Within r²SCAN, Hg1 O3 V1 (R$\bar{3}$c) is found to have a magnetization M of 0.20 Bohr magnetons per atom.

Within r2SCAN+rVV10, Al2 Ge2 K3 Mn5 O18 (P2$_1$) is found to have a density of 3.64 g/cc, an E$_{compound}$ − E$_{competing}$ phases of 45 meV/atom and an atomisation energy per atom of 5.17 eV per atom.

Within r2SCAN+U, Fe7 O16 V3 (P1) (remark: the magnetic order is undecided) is found to have a maximum local moment m$_{max}$ of 3.91 Bohr magnetons, a μ_0M_s of 0.29 T and a magnetic energy difference ΔE = E$_{other}$ − E$_{FM}$ (lowest-energy other order) of -78 meV per magnetic atom.

Ge1 O4 Ru1 (P2$_1$/c) was studied in r²SCAN, where its modulus of rigidity (G) equals 135 GPa and its modulus of elasticity equals 345 GPa.